DFT results

Q: What does scalar-relativistic r2SCAN give for an isolated system of one neutral molybdenum atom and one neutral barium atom (lowest electronic state found, unrestricted calculation) (remark: spin-contaminated, so the true ground state's may differ)?
A: The net unpaired electron count at an internuclear distance of 1.5 Å is 0.00, the net unpaired electron count at an internuclear distance of 1.6 Å is 0.00, the net unpaired electron count at an internuclear distance of 1.8 Å is 0.00, the net unpaired electron count at an internuclear distance of 2 Å is 0.00, the net unpaired electron count at an internuclear distance of 2.4 Å is 4 and the net unpaired electron count at an internuclear distance of 2.6 Å is 4.

Q: What does r2SCAN-D4/SMD//B3LYP-D4 give for rupture of the silicon–carbon bond of the low-k organosilicate model compound SiF$_{3}$-CH$_{3}$ by the NH$_{2}$O⁻ anion in an aqueous medium (with 3 extra explicit water molecules and 1 M etchant, via an associative route) (remark: this method missed its lab check)?
A: The relative free energy of the product complex (PC) at 25 °C, with the sum of the isolated reactants set to zero is -141.8 kJ/mol.

Task: estimate the RPBE//rev-vdW-DF2 result for the reaction CH3NHC* → CH3NC* + H* on Cu(111).
Answer: forward activation barrier from the adsorbed reactant 1.60 eV

Q: What does B2GP-PLYP-D3(BJ)//ωB97X-D3(BJ) give for the gas-phase dissociative ionization e⁻ + FeCpCl → FeCl + Cp⁺ + 2 e⁻ (remark: not checked against measurements; a ground state's spin is unsure)?
A: The thermodynamic energy threshold E$_{thr}$ at 0 K is 11.96 eV.

Task: estimate the HSE06 on r2SCAN geometries result for the 36 Ga atoms in amorphous Ga-Zn oxide (Ga:Zn = 1:1) (defect-free, quenched sample 1) (remark: such values missed their lab check; a learned potential made the glass).
Answer: average magnitude of the ⁷¹Ga quadrupole coupling constant C_Q over all Ga atoms 16.5 MHz, average absolute nuclear quadrupole coupling constant (C_Q) of ⁷¹Ga for the 30 sites with 4-fold oxygen coordination 16.6 MHz and average absolute nuclear quadrupole coupling constant (C_Q) of ⁷¹Ga for the 6 sites with 5-fold oxygen coordination 15.7 MHz

Q: What does DFT (r2SCAN) give for a Ga atom (bonded to 4 O; 2.90 Å from the defect) at an O vacancy (charge +2; the missing O was bonded to 1 Ga and 2 Zn; nearest metals Ga at 1.9 Å, Zn at 2.9 Å, Ga at 2.9 Å, Zn at 3.0 Å and Zn at 3.1 Å) in amorphous gallium-zinc oxide (2:1 Ga:Zn) (remark: not checked against measurements; a learned potential made the glass; without the cell's charged background, about 0.2 eV higher per unit of positive charge; with the core hole its sign may differ)?
A: The Ga 1s BE shift (initial state only) vs. mean Ga BE of the defect-free film is 0.28 eV and the change in the atom's initial-state Ga 1s binding energy on introducing the defect is -0.03 eV.

Q: What does HSE06 on r2SCAN geometries give for an O atom (bonded to 2 In and 1 Ga at 1.91 to 2.23 Å) in amorphous indium-gallium oxide (1:2 In:Ga) (quenched sample no. 1, free of defects) (remark: such values missed their lab check; a learned potential made the glass)?
A: The nuclear quadrupole coupling constant C_Q of ¹⁷O is 5.16 MHz.

Task: estimate the r2SCAN on r2SCAN+rVV10 geometries result for a C atom (in C2H2; bonded to H and C, and to O of the surface) of reacted C2H2 (inserted into a surface Si-O bond) on amorphous SiO$_{2}$ with 4.1 OH groups/nm² (adsorbate coverage of 0.69 per nm²) (remark: one small patch, and a learned potential made the glass; the surface is metastable, as it has a lower form; other products may be lower).
Answer: net Bader charge of the carbon atom in the ground state 0.41 e, Bader charge of C with the core hole (hole charge included) -0.57 e and Bader electron gain ΔN of the adsorbate in response to core ionization (overestimates the transferred charge) 0.72